Relaxed structures from a DFT study of interstitial Ni in GeSi3 (P-4m2)

They can include metastable forms and reference structures, such as a clean host or a free molecule. Learned potentials proposed many of the starting structures, and made any amorphous part.

A periodic cell (Ge12NiSi36, charge +4, net moment 2 μB), relaxed in DD-RSH-CAM with forces of up to 0.11 eV/Å left:
49
Lattice="-3.8855 -7.7711 -5.4926 3.8855 -7.7711 5.4926 -7.7711 3.8855 5.4926" pbc="T T T"
Ni -2.862 -7.755 -3.468
Si -5.857 -5.812 -2.741
Si -5.795 -7.776 -1.415
Si -5.847 -3.874 -1.387
Si -1.979 -11.724 -1.348
Si -1.863 -7.762 -1.268
Si -1.976 -3.803 -1.341
Ge -3.879 -7.774 0.003
Ge -7.796 -3.886 0.001
Ge -3.92 -3.881 0.008
Si -0.066 -13.485 1.382
Si -3.883 -9.72 1.428
Si -0.01 -9.731 1.442
Si -7.742 -5.851 1.404
Si -3.871 -5.827 1.416
Si -0.007 -5.84 1.429
Si -0.065 -2.058 1.358
Si -7.742 -1.933 1.414
Si -3.894 -1.943 1.415
Si -5.831 -9.715 2.721
Si -1.953 -9.709 2.747
Si -5.806 -5.835 2.723
Si -1.943 -5.837 2.737
Si -1.962 -1.954 2.738
Si -5.813 -1.948 2.739
Si -9.651 -5.938 2.768
Si -9.635 -1.827 2.799
Si 1.824 -7.758 4.045
Si -5.827 -11.66 4.07
Si -5.8 -7.774 4.066
Si -1.961 -7.771 4.1
Si -5.785 -3.898 4.072
Si -1.933 -3.9 4.091
Si -5.789 -0.009 4.074
Ge -7.74 -7.705 5.415
Ge -7.733 -0.083 5.424
Ge -3.894 -7.762 5.477
Ge -0.043 -7.766 5.496
Ge -7.654 -3.905 5.521
Ge -3.865 -3.891 5.467
Ge -0.027 -3.889 5.503
Ge -3.858 -0.015 5.462
Si -3.88 -5.826 6.901
Si -0.019 -5.831 6.919
Si -3.875 -1.952 6.892
Si -5.821 -5.821 8.207
Si -1.953 -5.836 8.228
Si -5.818 -1.934 8.195
Ge -3.969 -3.914 10.819

A periodic cell (Ge12NiSi36, charge -2), relaxed in DD-RSH-CAM:
49
Lattice="-3.8855 -7.7711 -5.4926 3.8855 -7.7711 5.4926 -7.7711 3.8855 5.4926" pbc="T T T"
Si -1.942 -9.721 -2.746
Si -5.819 -5.829 -2.732
Si -1.941 -5.824 -2.741
Si -1.9 -11.638 -1.405
Si -5.812 -7.77 -1.419
Si -1.959 -7.781 -1.444
Si -5.837 -3.89 -1.415
Si -1.909 -3.898 -1.415
Ge -0.022 -15.512 0.026
Ge -7.743 -7.774 0.014
Ge -3.875 -7.799 0.001
Ge -7.787 -3.881 0.001
Ge -3.869 -3.905 -0.008
Si 0.002 -5.826 1.326
Si -0.001 -13.576 1.404
Si -3.894 -9.734 1.399
Si 0.006 -9.655 1.424
Si -3.875 -5.86 1.379
Si -7.772 -5.827 1.401
Si -3.889 -1.964 1.4
Si -7.776 -1.944 1.405
Si -0.007 -1.906 1.412
Si -5.831 -9.699 2.75
Si -1.949 -9.731 2.749
Si -5.809 -5.848 2.729
Si -1.963 -5.79 2.744
Si -5.826 -1.933 2.744
Si -1.948 -1.924 2.754
Ni -0.003 -6.873 3.3
Si -5.847 -3.896 4.044
Si -5.863 -11.646 4.082
Si -5.793 -7.77 4.079
Si -1.955 -7.802 4.053
Si 1.954 -7.803 4.071
Si -1.97 -3.87 4.075
Si -5.785 0.006 4.066
Ge -3.851 -7.76 5.512
Ge -7.725 -7.726 5.519
Ge -7.784 -3.876 5.456
Ge -3.913 -3.886 5.494
Ge 0.009 -3.903 5.478
Ge -7.724 0.042 5.497
Ge -0.004 -7.774 5.564
Si -3.879 -5.821 6.901
Si 0.003 -5.83 6.917
Si -3.902 -1.955 6.897
Si -5.81 -5.851 8.25
Si -1.934 -5.819 8.249
Si -5.805 -1.898 8.258

A periodic cell (Ge12NiSi36, charge +3, net moment 1 μB), relaxed in DD-RSH-CAM:
49
Lattice="-3.8855 -7.7711 -5.4926 3.8855 -7.7711 5.4926 -7.7711 3.8855 5.4926" pbc="T T T"
Ni -2.858 -7.771 -3.453
Si -5.847 -5.812 -2.753
Si -5.796 -7.773 -1.422
Si -5.852 -3.877 -1.39
Si -1.969 -11.706 -1.35
Si -1.875 -7.773 -1.295
Si -1.971 -3.837 -1.349
Ge -3.876 -7.773 -0.001
Ge -7.796 -3.889 0.006
Ge -3.918 -3.884 0.003
Si -0.036 -13.505 1.396
Si -3.883 -9.72 1.422
Si -0.008 -9.731 1.434
Si -7.75 -5.853 1.411
Si -3.873 -5.825 1.416
Si -0.001 -5.82 1.427
Si -0.029 -2.044 1.389
Si -7.756 -1.929 1.414
Si -3.892 -1.942 1.414
Si -5.83 -9.71 2.723
Si -1.95 -9.712 2.745
Si -5.811 -5.833 2.728
Si -1.94 -5.831 2.739
Si -1.952 -1.959 2.735
Si -5.818 -1.948 2.737
Si -9.672 -5.927 2.761
Si -9.676 -1.847 2.767
Si -5.829 -11.658 4.071
Si -5.805 -7.773 4.07
Si -1.955 -7.77 4.091
Si 1.85 -7.769 4.053
Si -5.793 -3.892 4.079
Si -1.938 -3.896 4.094
Si -5.792 -0.005 4.075
Ge -7.746 -7.727 5.425
Ge -7.743 -0.049 5.422
Ge -3.887 -7.767 5.475
Ge -0.035 -7.771 5.491
Ge -7.683 -3.892 5.512
Ge -3.871 -3.891 5.478
Ge -0.022 -3.889 5.501
Ge -3.855 -0.011 5.465
Si -3.886 -5.831 6.898
Si -0.016 -5.831 6.913
Si -3.878 -1.948 6.893
Si -5.825 -5.838 8.211
Si -1.953 -5.836 8.224
Si -5.819 -1.931 8.206
Ge -3.954 -3.888 10.845

A periodic cell (Ge12NiSi36, charge +2, net moment 2 μB), relaxed in DD-RSH-CAM:
49
Lattice="-3.8855 -7.7711 -5.4926 3.8855 -7.7711 5.4926 -7.7711 3.8855 5.4926" pbc="T T T"
Si -1.948 -9.715 -2.741
Si -5.872 -5.829 -2.714
Si -1.943 -5.827 -2.718
Si -1.951 -11.661 -1.407
Si -5.829 -7.786 -1.395
Si -1.942 -7.783 -1.39
Si -5.818 -3.866 -1.409
Si -1.939 -3.87 -1.395
Ge -0.013 -11.636 -0.004
Ge -3.888 -7.768 -0.007
Ge -7.754 -3.904 -0.005
Ge -3.884 -3.888 -0.007
Ge -0.003 -3.889 0.005
Ge -0.012 -0.015 0.001
Si -3.879 -9.713 1.401
Si 0.006 -9.701 1.418
Si -7.79 -5.839 1.416
Si -3.868 -5.829 1.408
Si 0.001 -5.828 1.419
Si 0 -1.951 1.426
Si -3.872 -1.944 1.4
Si -0.041 -13.597 1.462
Si -7.731 -1.945 1.458
Si -5.83 -9.71 2.717
Si -1.944 -9.709 2.73
Si 1.94 -9.708 2.75
Si -5.823 -5.779 2.703
Si -1.937 -5.828 2.747
Si -1.946 -1.947 2.744
Si -5.779 -1.946 2.77
Si -5.828 -11.7 4.04
Si -5.828 -7.72 4.04
Si -1.934 -7.779 4.077
Si 1.941 -7.761 4.082
Si -5.822 -3.886 4.11
Si -1.939 -3.888 4.088
Si -5.832 -0.007 4.109
Ni -5.829 -9.714 5.478
Ge -3.868 -7.758 5.485
Ge 0.001 -7.774 5.482
Ge -7.768 -3.877 5.492
Ge -3.873 -3.888 5.487
Ge -0.002 -3.886 5.484
Ge -3.883 -0.005 5.49
Si -3.901 -5.824 6.908
Si 0 -5.831 6.889
Si -3.9 -1.949 6.901
Si -1.942 -5.876 8.205
Si -5.829 -1.94 8.236

A periodic cell (Ge12NiSi36, charge +2), relaxed in HSE06:
49
Lattice="-3.8855 -7.7711 -5.4926 3.8855 -7.7711 5.4926 -7.7711 3.8855 5.4926" pbc="T T T"
Si -1.945 -9.716 -2.74
Si -5.863 -5.826 -2.723
Si -1.943 -5.829 -2.716
Si -1.944 -11.667 -1.405
Si -5.827 -7.78 -1.394
Si -1.94 -7.784 -1.386
Si -5.822 -3.868 -1.402
Si -1.945 -3.876 -1.386
Ge -0.008 -11.638 -0.003
Ge -3.885 -7.767 -0.011
Ge -7.761 -3.9 -0.006
Ge -3.889 -3.891 -0.002
Ge -0.005 -3.889 0.004
Ge -0.008 -0.009 0.002
Si -3.876 -9.713 1.393
Si 0.013 -9.704 1.417
Si -7.789 -5.837 1.412
Si -3.872 -5.835 1.41
Si -0.001 -5.83 1.417
Si -3.877 -1.945 1.399
Si 0.005 -1.949 1.421
Si -0.032 -13.595 1.456
Si -7.74 -1.951 1.454
Si -5.824 -9.711 2.708
Si -1.942 -9.716 2.725
Si -5.826 -5.788 2.711
Si -1.945 -1.942 2.74
Si 1.942 -9.709 2.759
Si -1.939 -5.831 2.75
Si -5.789 -1.943 2.768
Si -5.828 -11.687 4.046
Si -5.83 -7.734 4.046
Si -1.936 -7.788 4.08
Si 1.94 -7.755 4.088
Si -5.824 -3.886 4.112
Si -1.936 -3.884 4.089
Si -5.833 -0.001 4.111
Ni -5.831 -9.709 5.488
Ge -3.873 -7.768 5.486
Ge -0.002 -7.771 5.486
Ge -7.768 -3.88 5.492
Ge -3.872 -3.887 5.485
Ge 0.002 -3.885 5.478
Ge -3.883 0.001 5.484
Si -3.906 -5.827 6.903
Si 0 -5.825 6.887
Si -3.894 -1.943 6.893
Si -1.946 -5.867 8.207
Si -5.826 -1.94 8.228
